Li7O2Cl3 in I4/mmm / vdW-DF3-opt1 (remark: doubtful) / direction-averaged hole mass mh (harmonic mean) 1.591 m_0
B3InN4 in P-43m, no. 215 / DFT (LDA) (remark: doubtful) / direction-averaged hole mass mh (harmonic mean) 1.069 m_0
KMg4Sb3 in P4/mmm, no. 123 / AM05 / direction-averaged hole mass mh (harmonic mean) 0.449 m_0 / GH 8.32 GPa / VRH-averaged elastic modulus E 22.30 GPa / C11 61.09 GPa / C12 10.80 GPa
Cd5S2SeTe2 in R3m, no. 160 / r2SCAN+D3(BJ)-ATM / direction-averaged hole mass mh (harmonic mean) 0.268 m_0
AsBaHgK in F-43m, no. 216 / TASK / direction-averaged hole mass mh (harmonic mean) 0.417 m_0
half-Heusler GePdTi / DFT (r2SCAN) / direction-averaged hole mass mh (harmonic mean) 0.769 m_0
Ba3F8Ra in Pm-3m, no. 221 / r2SCAN+SOC / direction-averaged hole mass mh (harmonic mean) 3.990 m_0 / formation energy referenced to the Fm-3m phases of RaF2 and BaF2 2.453 meV atom⁻¹
AgGdTe2 in P-42_1m, no. 113 / DFT (r2SCAN) / direction-averaged hole mass mh (harmonic mean) 0.439 m_0 / largest local magnetic moment (spin contribution) 6.778 Bohr magnetons
ZnCdAl2Cl8 in P1 / r2SCAN+rVV10 (remark: doubtful) / direction-averaged hole mass mh (harmonic mean) 2.966 m_0
S4Sb2Si in R-3m, no. 166 / r2SCAN+rVV10 / direction-averaged hole mass mh (harmonic mean) 0.322 m_0
ordered Cs0.5Rb1.5Se in P-4m2, no. 115 / DFT (LDA) / direction-averaged hole mass mh (harmonic mean) 2.027 m_0
CaMgSe2 in R-3m, no. 166 / EV93 / direction-averaged hole mass mh (harmonic mean) 0.463 m_0
BeTe2Zn in I-42d, no. 122 / MS0 / direction-averaged hole mass mh (harmonic mean) 0.275 m_0 / energy difference ΔE with respect to the P-4m2 phase -12.54 meV atom⁻¹
Hg2Mg2SeTe3 in P3m1, no. 156 / MVS / direction-averaged hole mass mh (harmonic mean) 0.363 m_0
Be2SSe3TeZn3 in Cm, no. 8 / DFT (PBEsol) / direction-averaged hole mass mh (harmonic mean) 0.312 m_0 / GH 36.15 GPa / VRH-averaged elastic modulus E 92.30 GPa / VRH Poisson's ratio 0.276 / longitudinal sound velocity vl (polycrystalline) 4.850 km/s
BeZnS2 in P-4m2 / DFT (r2SCAN) / direction-averaged hole mass mh (harmonic mean) 0.463 m_0
S4SeZr in P2/m, no. 10 / r2SCAN+D3(BJ) / direction-averaged hole mass mh (harmonic mean) 0.223 m_0
Ba2O6PtZr in Fm-3m, no. 225 / r2SCAN-L (remark: doubtful) / direction-averaged hole mass mh (harmonic mean) 2.033 m_0
FOSr in C2/m, no. 12 / DFT (LDA) (remark: doubtful) / direction-averaged hole mass mh (harmonic mean) 6.728 m_0
ClInO3Sr2 in P4/nmm, no. 129 / DFT (PBEsol) / direction-averaged hole mass mh (harmonic mean) 0.849 m_0
CaHgNaSb in F-43m, no. 216 / PBEsol+D3 / direction-averaged hole mass mh (harmonic mean) 0.121 m_0
Cs2GaInSe4 in C2, no. 5 / PBEsol+D3(BJ) / direction-averaged hole mass mh (harmonic mean) 0.967 m_0
B2CaSe4 in Cccm, no. 66 / r2SCAN+rVV10 (remark: doubtful) / direction-averaged hole mass mh (harmonic mean) 0.521 m_0
Au4KNb2S8Tl in Pm, no. 6 / DFT (PBEsol) / direction-averaged hole mass mh (harmonic mean) 0.813 m_0
AlAs3B3Sb in Pm, no. 6 / TASK / direction-averaged hole mass mh (harmonic mean) 0.252 m_0
Pt4Sb4Zr3 in I-42m, no. 121 / DFT (r2SCAN) (remark: doubtful) / direction-averaged hole mass mh (harmonic mean) 0.494 m_0
Li3S4Ta in P-43m, no. 215 / SOGGA / direction-averaged hole mass mh (harmonic mean) 1.949 m_0 / GH 6.65 GPa / VRH-averaged elastic modulus E 16.77 GPa / C11 32.38 GPa / C12 1.38 GPa
MgLaAgP2 in P3m1 / mBJ / direction-averaged hole mass mh (harmonic mean) 0.535 m_0
Cu2InGaO4 in P2/m / HLE17 (remark: doubtful) / direction-averaged hole mass mh (harmonic mean) 1.695 m_0
Al4As3Sb in Amm2 / DFT (LDA) / direction-averaged hole mass mh (harmonic mean) 0.214 m_0 / GH 39.62 GPa / VRH-averaged elastic modulus E 99.67 GPa / VRH Poisson's ratio 0.258 / HV (empirical estimate) 5.982 GPa
KLuTe2 in R-3m, no. 166 / PBEsol+U / direction-averaged hole mass mh (harmonic mean) 0.284 m_0
Cd2PbS2Te in Imm2, no. 44 / TPSS (remark: doubtful: it relaxed to a cell whose proportions differ from the given one's by over 8%) / direction-averaged hole mass mh (harmonic mean) 0.779 m_0